Simulation summary

[rev-vdW-DF2] Ir(C2H4)2Cp adsorbed on Ir(211) precovered with 4.4 CO per nm², 1.82 nm² cell: net Bader charge of the adsorbate = -0.16 e, ΔΦ_ads = -1.03 eV, harmonic ν_max of the adsorbate = 3111 cm-1
[rev-vdW-DF2] NO adsorbed on Mo(110) precovered with 1.7 PhEt per nm², 1.75 nm² cell, PhEt: ethylbenzene (remark: the search may have missed a lower arrangement of the layer): net Bader charge of the adsorbate = -1.46 e, ΔΦ_ads = 0.11 eV, harmonic ν_max of the adsorbate = 665 cm-1